{"compound": "Pt2SSeTe2", "space_group": "Pm, no. 6", "system": "+2% biaxial strain in the (001) plane, other dimensions held", "method": "rev-vdW-DF2", "density of states within about 0.2 eV of the Fermi level [states/eV per atom]": 0.320, "energy relative to the unstrained cell [meV/atom]": 7.182, "mean in-plane stress, positive in tension [GPa]": 2.761}
{"compound": "O4Sr2W", "space_group": "I4/mmm, no. 139", "method": "LAK", "density of states within about 0.2 eV of the Fermi level [states/eV per atom]": 0.297}
{"compound": "Hf2AuAl3", "space_group": "R-3m", "method": "revTPSS", "density of states within about 0.2 eV of the Fermi level [states/eV per atom]": 0.675}
{"compound": "Cu3Au-type HfRh3", "system": "at 20 GPa", "method": "DFT (PBE)", "density of states within about 0.2 eV of the Fermi level [states/eV per atom]": 0.763, "mean Fermi velocity [10⁵ m/s]": 4.847}
{"compound": "Nb3Zr", "space_group": "Cmmm, no. 65", "system": "+2.4% biaxial strain in the (001) plane", "method": "LAK", "density of states within about 0.2 eV of the Fermi level [states/eV per atom]": 1.407, "mean Fermi velocity [10⁵ m/s]": 3.765}
{"compound": "TaNbC2", "space_group": "C2/m", "method": "DFT (PBEsol)", "density of states within about 0.2 eV of the Fermi level [states/eV per atom]": 0.347}
{"compound": "ordered AuCl0.5Br0.5", "space_group": "Amm2, no. 38", "method": "RPBE", "density of states within about 0.2 eV of the Fermi level [states/eV per atom]": 0.184, "mean Fermi velocity [10⁵ m/s]": 3.490}
{"compound": "Mn2SnW", "space_group": "Fm-3m, no. 225", "system": "+3.6% biaxial strain in the (001) plane", "method": "DFT-LDA", "remark": "doubtful", "density of states within about 0.2 eV of the Fermi level [states/eV per atom]": 0.432}